First-principles data

With HSE, we obtain for in-plane N_S + V_S pair in a suspended 2H-MoS<sub>2</sub> monolayer (remark: not checked against measurements) a charge-neutral formation energy with respect to N<sub>2</sub> gas and α-sulfur of 5.07 eV. Calculations on a single S vacancy in suspended monolayer 2H-WS<sub>2</sub> subjected to 4% equibiaxial tension with r²SCAN+rVV10 (remark: not checked against measurements) yield a formation energy in the 0 charge state from α-S of 3.73 eV, a neutral defect formation energy (W-rich) of 2.53 eV and a neutral defect formation energy (S-rich) of 3.73 eV. With rev-vdW-DF2, we obtain for Nb_W with adjacent adsorbed H in monolayer 2H-WSe<sub>2</sub> without substrate (remark: the same atoms are lower as another defect; not checked against measurements) a formation energy when neutral (from bcc Nb, H2 gas and bcc W) of -0.22 eV.